crystal, space group, case, theory, work function [eV]
monoclinic OsSiTe, P21/c, (100) face, r²SCAN, 5.20
orthorhombic LaWB4, Cmmm, (110) face, r²SCAN+rVV10, 3.48
tetragonal Zr3Se, P42/n, (211) face, r²SCAN, 3.59
tetragonal ordered HfGa0.5Al0.5, I41md, (110) face, r²SCAN, 4.65
orthorhombic TaNiB2, Cmcm, "(111) face, NSP calculation", PBEsol, 4.71
cubic ThAl3, Pm-3m, (111) face, r²SCAN, 3.71
ScZr2C2O2, R-3m, (0001) surface, r²SCAN, 5.48
hexagonal Zr2W3Si, P63/mmc, (10-10) face, r²SCAN, 4.40
FeCoP, F-43m, (210) surface, r²SCAN, 4.48
orthorhombic RhIrSb, Pnma, (013) face, r²SCAN, 4.76
Fe3NiAl4, P4/mmm, (112) surface, r²SCAN, 4.67
tetragonal Y4Sb3O, P4/nmm, (110) face, PBEsol, 3.22
rhombohedral SrLa7Zr6N14, R-3, (3-1-24) face, r²SCAN, 1.58
tetragonal TaCo4Al3, I4/mmm, (114) face, r²SCAN, 4.73
orthorhombic MnFe5Al6, Cmmm, (100) face, r²SCAN, 4.55
orthorhombic ScMoGe, Pnma, (210) face, r²SCAN, 4.30